Sr2BiFeO6 (space group P21/c) was studied in r2SCAN+U shifted to the HSE06 gap, where its calculated absorption onset energy minus bandgap equals 0.52 eV, its E$_{onset}$ (direct absorption, α = 10/μm) equals 3.01 eV, its direct absorption coefficient at 589 nm equals 0.072 per μm and its ideal solar cell efficiency for a 0.5 μm thick absorber with direct absorption only equals 11.6 %.
Within r²SCAN, ordered Hf$_{0.5}$Ti$_{0.5}$SiO$_4$ (space group I-4m2) is found to have a calculated direct band gap with SOC of 3.06 eV.
W$_2$Fe (space group I4/mcm) was studied in r²SCAN, where its volume equals 14.1 Å³ per atom.
ScAg$_3$Au$_{12}$ (space group P4/mmm) was studied in r²SCAN, where its g(E$_F$) equals 0.34 per eV per atom.
Within r²SCAN, Hf$_6$ZnAl (space group P4/mmm) is found to have a bare plasma frequency ω$_{pl}$ of 3.10 eV, an rms electron group velocity at E$_F$ of 2.81 ×10⁵ m/s, a ρλ of 16.0 ×10⁻¹⁶ Ω m², a lowest free-carrier plasma energy of 3.09 eV, a largest principal plasma frequency of 3.13 eV and a product of bulk resistivity and mean free path (ρ$_{0λ}$) along the optimal axis of 15.9 ×10⁻¹⁶ Ω m².
Ti$_3$Pt$_2$Zn (space group Pmma) was studied in r²SCAN, where its average volume of titanium atoms by Bader partitioning equals 10.4 Å^3, its average volume of platinum atoms by Bader partitioning equals 22.2 Å^3 and its average volume of zinc atoms by Bader partitioning equals 16.4 Å^3.
Within r²SCAN, CaLa$_3$Sn$_{12}$ (space group P4/mmm) is found to have a g(E$_F$) of 0.57 per eV per atom.
BaRh$_4$B (space group P6/mmm) was studied in r²SCAN, where its g(E$_F$) equals 0.85 per eV per atom.
V$_2$FeB$_2$ (space group Immm) was studied in r²SCAN, where its bare plasma frequency ω$_{pl}$ equals 3.96 eV, its rms electron group velocity at E$_F$ equals 3.64 ×10⁵ m/s, its ρλ equals 11.9 ×10⁻¹⁶ Ω m², its lowest free-carrier plasma energy equals 3.79 eV, its largest principal plasma frequency equals 4.17 eV and its product of bulk resistivity and mean free path (ρ$_{0λ}$) along the optimal axis equals 10.8 ×10⁻¹⁶ Ω m².
Y4GePTe2 (space group P2/m) was studied in r2SCAN+rVV10, where its g(E$_F$) equals 0.27 per eV per atom.
Ba2PdGa3 (space group Pmm2) was studied in r²SCAN, where its EFG tensor eigenvalue V$_{zz}$ for Pd equals 9.76 ×10²¹ V/m², its electric field gradient asymmetry η at the palladium nucleus equals 0.29, its magnitude of C$_Q$(Pd) equals 156 MHz and its max. NQR freq. (Pd) equals 46.0 MHz.
Within r²SCAN, Ag2CuF6 (space group P21/c) is found to have a d$_{NN}$(Cu–F) of 1.89 Å and a d$_{NN}$(Ag–F) of 2.18 Å.
Within r²SCAN, La$_2$Cu$_3$AgAs$_4$ (space group P-4m2) is found to have an Ag 4d-band center vs. E$_F$ (occupied states) of -5.78 eV, an arsenic 4s occupation number per atom of 1.6, an As 4s-band center vs. E$_F$ (occupied states) of -11.69 eV, an arsenic 4p occupation number per atom of 3.9 and an As 4p-band center vs. E$_F$ (occupied states) of -3.93 eV.
Within r²SCAN, PtRhO$_2$ (space group R-3m) is found to have a B$_0$ of 226 GPa.
Within r2SCAN with spin–orbit coupling, C16H18O3 (space group P21) is found to have a spin splitting ΔE$_{VB}$ of 0.00 meV and a CB spin splitting of 0.00 meV.
Within r²SCAN, the 193Ir Mössbauer spectrum of Zr6WIr5 (space group Immm) is found to have an average isomer shift relative to Ir metal of 1.51 mm/s.
Within r2SCAN+rVV10 shifted to the HSE06 gap, Rb3Pb2US6 (space group C2/m) is found to have a n$_∞$ of 2.39, an optical dielectric constant of 5.70, a 589 nm refractive index of 2.57, a long-wavelength refractive-index anisotropy of 0.225, a refractive-index anisotropy at 589 nm of 0.318 and an E$_{onset}$ (direct absorption, α = 1/μm) of 2.68 eV.
Within r²SCAN, B2 TiFe is found to have a bare intraband plasma frequency ħω_p of 3.72 eV, an energy of the lowest plasmon mode of 10.30 eV, a solar absorptance α$_s$ (opaque) of 44 %, a visible light transmittance of a 10 nm film of 10 % and a mean imaginary part of the interband dielectric function from 800 to 2500 nm of 18.
Within r²SCAN, NiZnGa$_2$ (space group Cmcm) is found to have a g(E$_F$) of 0.24 per eV per atom.
Within r²SCAN, BaRh$_5$P$_3$ (space group Cmcm) is found to have a barium 5p occupation number per atom of 6.0, a Ba 5p-band center vs. E$_F$ (occupied states) of -13.08 eV, a rhodium 4d occupation number per atom of 8.3, a Rh 4d-band center vs. E$_F$ (occupied states) of -2.88 eV, a phosphorus 3p occupation number per atom of 3.5 and a P 3p-band center vs. E$_F$ (occupied states) of -4.73 eV.
Cs3Tb2US6 (space group C2/m) was studied in r2SCAN+rVV10, where its abs(m$_s$) on U (SOC, no 4f moments) equals 2.43 Bohr magnetons and its total m$_s$ (with SOC, excl. 4f) equals 2.90 μB per formula unit.
Sc$_4$Mg$_3$Ru (space group P4/mmm) was studied in r²SCAN, where its hyperbolic window width equals 0.00 eV and its mean imaginary part of the interband dielectric function from 800 to 2500 nm equals 35.
CsCuMn$_2$I$_8$ (space group P-3) was studied in r2SCAN+U+rVV10, where its unsigned on-site spin magnetic moment (Cu, w/ SOC) equals 0.38 Bohr magnetons, its unsigned on-site spin magnetic moment (Mn, w/ SOC) equals 4.42 Bohr magnetons and its total m$_s$ (with SOC) equals 8.16 μB per formula unit.
Within r²SCAN, Y$_3$Zn$_3$In$_2$ (space group Cmcm) is found to have an E$_f$ of -0.50 eV/atom.
Nb$_3$BAs (space group Cmcm) was studied in r²SCAN, where its shear modulus μ equals 95.3 GPa, its elastic modulus (E) equals 246 GPa, its Poisson's ratio equals 0.29, its mass per unit volume equals 7.96 g cm⁻³, its K equals 195 GPa and its Ranganathan–Ostoja-Starzewski anisotropy index equals 0.74.
Within r2SCAN shifted to the HSE06 gap, Ca$_3$Ti$_2$O$_7$ (space group Cmcm) is found to have a refractive index n$_a$ at 589 nm of 2.21, a refractive index for 589 nm light polarised parallel to the b-axis of 2.19 and an index of refraction along c at a wavelength of 589 nm of 2.16. Experiment gives Ca3Ti2O7 (Cmc21) a refractive index of 2.22 (at 589 nm, in the basal plane) and a refractive index of 2.16 (at 589 nm, along c).
Within r2SCAN+rVV10, C$_{16}$H$_{12}$FeN$_8$ (space group C2/c) is found to have an energy above the convex hull of 224 meV atom⁻¹, an E$_{coh}$ per atom of 5.22 eV/atom and a mass per unit volume of 1.56 g cm⁻³.
Within HSE06, FeTiNbO$_6$ (space group P4$_2$nm) is found to have a calculated smallest direct gap of 3.36 eV.
Within r²SCAN, GaAl2Ge (space group R3m) is found to have a N_4s(E$_F$) of Ga in states/(eV·Ga atom) of 0.052, a N_4p(E$_F$) of Ga in states/(eV·Ga atom) of 0.23, a N_3p(E$_F$) of Al in states/(eV·Al atom) of 0.13, a N_4s(E$_F$) of Ge in states/(eV·Ge atom) of 0.027 and a N_4p(E$_F$) of Ge in states/(eV·Ge atom) of 0.18.
Within r²SCAN, LaMgCu (space group C2/m) is found to have a calculated electronic band gap of 0.00 eV.
Sc$_8$CN$_3$ (space group R-3m) was studied in r²SCAN, where its second-order elastic constant C$_{11}$ equals 247 GPa, its second-order elastic constant C$_{12}$ equals 62.8 GPa, its second-order elastic constant C$_{13}$ equals 29.8 GPa, its second-order elastic constant C$_{33}$ equals 193 GPa, its second-order elastic constant C$_{44}$ equals 34.2 GPa and its second-order elastic constant C$_{14}$ equals 14.1 GPa.
Na$_3$NiRh$_3$O$_8$ (space group R-3m) was studied in r2SCAN+U, where its magnetic moment at the Ni site equals 1.52 Bohr magnetons and its magnetic moment at the Rh site equals -0.31 Bohr magnetons.